{"compound": "zinc-blende InAs", "space_group": "F-43m", "system": "Ge on In's site, charge +1, no free-carrier scattering, 1e20 defects/cm³", "method": "r2SCAN + T-matrix and Boltzmann transport", "remark": "this method missed its lab check on dopants that give free carriers; the defect's scattering is probably a little low; the host's gap nearly or wholly closes in this functional", "lattice thermal conductivity at 200 K [W/(m K)]": 28.5, "lattice thermal conductivity at 400 K [W/(m K)]": 13.9, "lattice thermal conductivity at 600 K [W/(m K)]": 8.81}
{"compound": "β-Si3N4(0001) termination carrying 6.0 NH2 + 6.0 NH per nm²", "system": "Al atom (in C4H10AlO; bonded to O and C, and to 3 N of the surface) of the adsorbed product of the step N-H* + AlMe2(OiPr) → N-AlMe(OiPr)* + CH4, coverage 0.67 per nm²", "method": "r2SCAN+rVV10", "remark": "the product may have lower forms", "bond length Al-O [Å]": 1.80, "bond length Al-C [Å]": 2.00, "shortest bond length Al-N (to the surface) [Å]": 1.88, "longest bond length Al-N (to the surface) [Å]": 2.26, "height above the adsorbate-free surface's top heavy atom [Å]": 0.2}